DFT results

Y3Sc2Al3O12 [Ia-3d] by r²SCAN => cohesive energy (E_c) 6.97 eV per atom
trigonal Nb₄Sr₅O₁₅ [P3̄c1] by r2SCAN+rVV10 => cohesive energy (E_c) 6.59 eV per atom
Fe2(SeO3)3 [P63/m] by r²SCAN => cohesive energy (E_c) 4.14 eV per atom
tetragonal potassium borohydride (KBH₄) [P4₂/nmc], on the r2SCAN structure by AFQMC => cohesive energy (E_c) 3.16 eV per atom